DFT results

Compound	Symmetry	System	Functional	Remark	Result
bare Si0.5Ge0.5(100) in the p(2×2) buckled-dimer reconstruction	-	N atom (bonded to 2 C, and to Si of the surface) of intact adsorbed pyridine, coverage 0.82 per nm²	PBEsol ΔSCF on r²SCAN+rVV10 geometries	one random arrangement of the alloy; less sure, as electrons probably drifted into a level that the hole pulls down	core-level N 1s binding energy (from the vacuum level of the adsorbate-free surface, calibrated to one measured line) 405.25 eV
clean monoclinic HfO2(-111) slab	-	C atom (in C5H7O2; bonded to O and 2 C; one of 2 alike) of reacted acetylacetone (enol) (split into C5H7O2 (on Hf) and H (on O)), coverage 0.76 per nm²	HSE06 ΔSCF on r²SCAN+rVV10 geometries	its lab check passed, but had no case like this; other products may be lower; less sure, as electrons probably drifted into a level that the hole pulls down	core-level C 1s binding energy (from the vacuum level of the adsorbate-free surface, calibrated to one measured line) 292.52 eV
gaseous BCl2(OSiMe3)	-	name: dichloro(trimethylsiloxy)borane	ωB97M-V//ωB97X-D3(BJ)	not checked against measurements; the ion is at best metastable; a dipole-bound anion wouldn't show in this basis	adiabatic electron affinity -0.30 eV
CH3C(CH2)CH3 adsorbed on Al/Co-terminated CoAl(110)	-	-	r²SCAN+rVV10//rev-vdW-DF2	the same calculation in rev-vdW-DF2 missed its lab check on binding energies; the slab's lower magnetic state isn't used	harmonic free energy of adsorption at 10 Pa (200 °C) -0.14 eV; harmonic free energy of adsorption at 10 Pa (300 °C) 0.14 eV; harmonic free energy of adsorption at 10 Pa (400 °C) 0.41 eV
hydroxylated α-quartz SiO2(0001) (9.7 geminal silanols/nm²)	-	ordered monolayer of the silanetriol C8H20O3Si (O-H* + R-Si(OH)3 → O-Si(OH)2R* + H2O, R = octyl), 4.87 molecules per nm², 1 per cell	rev-vdW-DF2	this kind of calculation missed its lab check; such tilts were far too large; the silanes aren't cross-linked	tilt of the tails from the surface normal 3 degrees
amorphous InGaZnO4 of low density (5.24 g/cm³)	-	9 O atoms (those within 4 Å of the defect) at interstitial H (charge -1; as H on metal; nearest metals Zn at 1.7 Å, Zn at 1.8 Å, In at 3.1 Å, In at 3.4 Å and Zn at 3.7 Å)	DFT-r2SCAN	not checked against measurements; a learned potential made the glass; the structure isn't a minimum in HSE06; usually not the lowest form at this charge; includes a lasting rearrangement of the glass; without the cell's charged background, about 0.2 eV higher per unit of positive charge	mean initial-state O 1s binding-energy shift (relative to the same atoms without the defect) 0.02 eV
NiSi (nickel monosilicide)	Pnma, orthorhombic	Ni-site Co	r²SCAN + defect scattering theory	not checked against measurements	residual resistivity in the dilute limit (averaged over directions) 2.24 μΩ cm per at.%; residual resistivity in the dilute limit (along a) 2.14 μΩ cm per at.%; residual resistivity in the dilute limit (along b) 1.92 μΩ cm per at.%; residual resistivity in the dilute limit (along c) 2.65 μΩ cm per at.%
gaseous Pt(PF3)	-	name: (trifluorophosphine)platinum	ωB97X-D3(BJ)	-	Pt-P distance 2.050 Å
antipolar Pbca phase of ZrO2 with Er substituted on 6.25% of the cation sites and 1.56% of the O sites vacant for charge compensation	-	stress-free, one quasi-random Zr30Er2O63 cell	DFT (LDA)	not checked against measurements; 4f levels left out	calculated band gap (counting any defect levels) 3.4 eV
I_Si in NbSi2(10-12) (Si-terminated, top-plane site)	-	I relaxes off the site	rev-vdW-DF2	-	height of I above the clean surface's top atoms 1.27 Å; displacement of I from the lattice site 1.76 Å; distance from I to the nearest Nb 2.84 Å; Bader charge of I -0.46 e; largest displacement of a host atom 0.29 Å
initially clean beta-Si3N4(10-10) after adsorption of 4.5 × 10¹⁴ HCl molecules/cm²	-	1.32 nm² cell	r²SCAN+rVV10	a rebuilt layer, which a real surface needn't reach	number of broken back bonds in the cell 3
CoSi2	Fm-3m	slip by 1/2[1-10] on (111), between atomic planes 1.57 Å apart, under 2% tensile biaxial strain in the plane	LDA on r²SCAN geometries	not checked against measurements	unstable stacking fault energy (also relaxed sideways) 1402 mJ/m²
pristine Ru(0001)	-	reaction [C8H10N]* + Ru(EtCp)2 → EtCp* + [C8H10N]Ru(EtCp)* (Ru(EtCp)2 = bis(ethylcyclopentadienyl)ruthenium) at a full inhibitor layer of N,N-dimethylaniline (bound by PhNMe2 → C8H10N* + ½ H2; 1.9 per nm²), 1.57 nm² cell, gas at 10 Pa	transition-state theory on r²SCAN+rVV10	not checked against measurements; a structure isn't fully relaxed; from a constrained structure, not a true saddle; with estimated vibrations	log10 of the prefactor of the reaction from the adsorbed state in s⁻¹ (250 °C) 12.8; log10 of the rate constant of the reaction from the adsorbed state in s⁻¹ (250 °C) -49.5
gas-phase dissociative ionization e⁻ + Zn(NHtBu) → Zn⁺ + NHtBu + 2 e⁻	-	-	PBE0-D3(BJ)//ωB97X-D3(BJ)	not checked against measurements	thermochemical threshold energy at 0 K 10.06 eV
YSi(110)-Si (CrB prototype), flat clean surface	-	cut with its top layer 0.60 Å above the next (Si) layer, primitive surface cell	LAK + Boltzmann transport	the same calculation in r2SCAN missed its lab check on pure metals	diffuseness 1 - p of electron scattering (share of drift momentum lost, 0 if specular) 0.585; added resistivity times thickness per surface of a thick film (averaged over current directions) 17.51 μΩ cm nm; added resistivity times thickness per surface of a thick film (current along [001]) 1.44 μΩ cm nm; added resistivity times thickness per surface of a thick film (current along [1-10]) 33.63 μΩ cm nm; diffuseness 1 - p of electron scattering (share of drift momentum lost, 0 if specular) (before relaxation) 0.582; added resistivity times thickness per surface of a thick film (if it were fully diffuse) 29.96 μΩ cm nm
Ba-Zn-Sn compound BaZn2Sn2	P4/nmm, tetragonal	r2SCAN structure	LAK + Boltzmann transport with a constant mean free path	the same calculation in r2SCAN missed its lab check; may not be converged; so anisotropic that a polycrystal's value can lie far from the mean	ordinary weak-field Hall coefficient at 295 K (negative if electron-like) (field along a) 10.8 ×10⁻¹⁰ m³/C; ordinary weak-field Hall coefficient at 295 K (negative if electron-like) (field along c) 1.94 ×10⁻¹⁰ m³/C; ordinary weak-field Hall coefficient at 295 K (negative if electron-like) (averaged over directions) 7.87 ×10⁻¹⁰ m³/C
Rh (rhodium)	-	Ni–vacancy pair moving on the Rh sublattice, path: the lowest for long-range travel	RPBE	the same calculation in PBEsol missed its lab check	lowest principal value of the saddle's elastic dipole less the ground state's orientation average (positive if it expands the crystal) -0.3 eV; middle principal value of the saddle's elastic dipole less the ground state's orientation average (positive if it expands the crystal) 0.9 eV; highest principal value of the saddle's elastic dipole less the ground state's orientation average (positive if it expands the crystal) 10.0 eV
atomic Cl adsorbed on bare Si(111), with adatoms and rest atoms (2×2)	-	coverage 0.65 per nm²	HSE06-D3//r²SCAN+rVV10	the same calculation in r2SCAN+rVV10 missed its lab check; the gap nearly closes, so it's sensitive to the cell and method	adsorption energy (negative if bound) -4.06 eV; adsorption energy (against half a free Cl2 molecule) -2.74 eV
ligand-exchange pathway from ScBr3 + AlI3 to ScBr2I + AlBrI2 in the gas phase	-	-	ωB97X-D3(BJ)	-	Sc-Br distance (reacting bond in the first reactant) 2.41 Å; Sc-Br Mayer bond order (reacting bond in the first reactant) 1.12; Hirshfeld charge on the Sc in the first reactant 0.59 e; Al-I distance (reacting bond in the second reactant) 2.43 Å; Al-I Mayer bond order (reacting bond in the second reactant) 1.29; Hirshfeld charge on the Al in the second reactant 0.35 e
silicon vacancy close to the Si(001)/HfO2 interface	-	3.1 Å into the Si from interface 1, the upper (001) face of Si against HfO2, at a site bonded to 4 Si, Fermi level at the VBM of Si, against Si	DFT-HSE06	one site in one model; includes a wider rearrangement of the stack; not checked against measurements	formation energy (charge 0) 3.37 eV
CHCCCH(ads) on Mo(110)	-	-	rev-vdW-DF2	-	zero-point energy change on adsorption 0.01 eV; net Bader charge on the adsorbate -1.98 e; work function change on adsorption (one adsorbate per 1.12 nm²) -0.28 eV; highest harmonic wavenumber of the adsorbate 2945 cm-1
Ga dangling bond (backed by three N) with added F near the interface of Al2SiO5 on GaN(0001)	-	0.8 Å into the GaN from interface 1, the Ga face, (0001), of GaN against Al2SiO5	DFT-HSE06	one site in one model; the passivant also bonds to other atoms	net spin moment (charge state 0) 0.00 μB; length of the F atom's shortest bond, to Ga (charge state 0) 1.839 Å; intrinsic atomic orbital (IAO) charge of the F atom (charge state 0) -0.49 e
GeNb3S6	P6_3/mcm, hexagonal	r2SCAN structure	DFT-PBEsol	-	mean Fermi velocity 3.72 ×10⁵ m/s
aluminum adatom on the lanthanum-terminated (111) face of C15-type Al2La	-	ideal cut	DFT-PBEsol	the same calculation in r2SCAN missed its lab check on pure metals' adatoms; another, rearranged cut of this plane is lower; this ideal face wouldn't be stable in equilibrium	migration barrier 0.38 eV; activation energy of diffusion, formation plus migration (stoichiometric crystal at 300 °C) 1.47 eV